Simulation summary

At the r2SCAN level, CaCuH (R-3m) shows a crystallographic density Dx of 3.56 g/cm³, a cohesive energy (E_coh) of 3.06 eV atom⁻¹ and a Fermi-level density of states of 0.26 per eV per atom. At the r2SCAN level, NiPd4GaSn2 (I4/mcm) shows a crystallographic density Dx of 10.41 g/cm³, a ΔE vs. competing phases of 47 meV atom⁻¹, a cohesive energy (E_coh) of 4.26 eV atom⁻¹ and a Fermi-level density of states of 0.26 per eV per atom. At the r2SCAN+rVV10 level, NH4GeH2Cl (P-1) shows a crystallographic density Dx of 2.12 g/cm³, a ΔE vs. competing phases of 60 meV atom⁻¹ and a cohesive energy (E_coh) of 3.10 eV atom⁻¹. At the r2SCAN level, SrMg8Pt (P4/m) shows a crystallographic density Dx of 3.38 g/cm³, a ΔE vs. competing phases of 150 meV atom⁻¹, a cohesive energy (E_coh) of 2.26 eV atom⁻¹ and a Fermi-level density of states of 0.46 per eV per atom. At the r2SCAN+rVV10 level, PdPt3S4 (P4_2/m) shows a crystallographic density Dx of 10.02 g/cm³, a ΔE vs. competing phases of 6 meV atom⁻¹ and a cohesive energy (E_coh) of 4.89 eV atom⁻¹. According to r2SCAN, HfOsSi (F-43m) has a crystallographic density Dx of 11.91 g/cm³, a ΔE vs. competing phases of 596 meV atom⁻¹, a cohesive energy (E_coh) of 6.69 eV atom⁻¹ and a Fermi-level density of states of 1.09 per eV per atom. At the r2SCAN+rVV10 level, Li2Hg3PbBi4 (P4/mmm) shows a crystallographic density Dx of 10.55 g/cm³, a cohesive energy (E_coh) of 2.00 eV atom⁻¹ and a Fermi-level density of states of 0.455 per eV per atom. According to r2SCAN+rVV10, Sn2Sb2Se5 (C2/m) has a crystallographic density Dx of 5.78 g/cm³, a ΔE vs. competing phases of 63 meV atom⁻¹, a cohesive energy (E_coh) of 3.20 eV atom⁻¹ and a Fermi-level density of states of 0.01 per eV per atom. In the lab, NaYF4 (β, fluorite structure, Fm-3m) shows a density of 3.87 g/cm³ (298 K). According to r2SCAN, NaYF4 (sodium yttrium tetrafluoride) (P4/mmm) has a crystallographic density Dx of 3.99 g/cm³, a ΔE vs. competing phases of 19 meV atom⁻¹ and a cohesive energy (E_coh) of 5.44 eV atom⁻¹. At the r2SCAN level, BeHI (Pna2_1) shows a crystallographic density Dx of 3.75 g/cm³, a ΔE vs. competing phases of 51 meV atom⁻¹ and a cohesive energy (E_coh) of 2.80 eV atom⁻¹. At the r2SCAN level, KPaO3 (P4/mbm) shows a crystallographic density Dx of 6.41 g/cm³, a ΔE vs. competing phases of -63 meV atom⁻¹ and a cohesive energy (E_coh) of 6.52 eV atom⁻¹. According to r2SCAN+rVV10, K2AgSb (P63/mmc) has a crystallographic density Dx of 4.04 g/cm³, a ΔE vs. competing phases of 88 meV atom⁻¹ and a cohesive energy (E_coh) of 2.34 eV atom⁻¹. According to r2SCAN+rVV10, La2Sn (I4/mcm) has a crystallographic density Dx of 6.37 g/cm³, a ΔE vs. competing phases of 66 meV atom⁻¹, a cohesive energy (E_coh) of 4.66 eV atom⁻¹ and a Fermi-level density of states of 0.70 per eV per atom. According to r2SCAN, AcNbO4 (I4_1/a) has a crystallographic density Dx of 6.94 g/cm³ and a cohesive energy (E_coh) of 6.98 eV atom⁻¹. According to r2SCAN, YBi3O6 (Pmn2_1) has a crystallographic density Dx of 8.03 g/cm³, a ΔE vs. competing phases of 78 meV atom⁻¹ and a cohesive energy (E_coh) of 4.67 eV atom⁻¹. According to r2SCAN+rVV10, Ca4C3H4 (C2/m) has a crystallographic density Dx of 2.25 g/cm³, a ΔE vs. competing phases of 41 meV atom⁻¹ and a cohesive energy (E_coh) of 4.23 eV atom⁻¹. At the r2SCAN level, PbLaSe (P4/nmm) shows a crystallographic density Dx of 7.90 g/cm³, a cohesive energy (E_coh) of 4.57 eV atom⁻¹ and a Fermi-level density of states of 0.512 per eV per atom. At the r2SCAN level, Lu2InGa3O9 (P63cm) shows a crystallographic density Dx of 7.73 g/cm³, a ΔE vs. competing phases of 39 meV atom⁻¹ and a cohesive energy (E_coh) of 5.64 eV atom⁻¹. At the r2SCAN+rVV10 level, Ra2MgCl6 (Fm-3m) shows a crystallographic density Dx of 4.89 g/cm³, a ΔE vs. competing phases of 5 meV atom⁻¹ and a cohesive energy (E_coh) of 4.17 eV atom⁻¹. According to PBEsol, K3ZnGa8 (I-4m2) has a crystallographic density Dx of 4.41 g/cm³ and a Fermi-level density of states of 0.22 per eV per atom. At the r2SCAN level, Th2FeSi3 (P6/mmm) shows a crystallographic density Dx of 8.32 g/cm³, a ΔE vs. competing phases of -23 meV atom⁻¹, a cohesive energy (E_coh) of 5.77 eV atom⁻¹ and a Fermi-level density of states of 0.40 per eV per atom. At the r2SCAN level, CaPdBN (P4/nmm) shows a crystallographic density Dx of 5.28 g/cm³, a ΔE vs. competing phases of 12 meV atom⁻¹, a cohesive energy (E_coh) of 5.33 eV atom⁻¹ and a Fermi-level density of states of 0.09 per eV per atom. Measurements on AgI (phase not stated) find a density of 5.68 g/cm³ (298 K) and a cohesive energy of 109 kcal/mol (four-coordinate structure). At the r2SCAN level, AgI (Fm-3m) shows a crystallographic density Dx of 6.78 g/cm³, a ΔE vs. competing phases of 40 meV atom⁻¹ and a cohesive energy (E_coh) of 2.33 eV atom⁻¹. At the r2SCAN level, Ac2PtTl4In4 (P4/mmm) shows a crystallographic density Dx of 10.44 g/cm³, a cohesive energy (E_coh) of 3.26 eV atom⁻¹ and a Fermi-level density of states of 0.363 per eV per atom.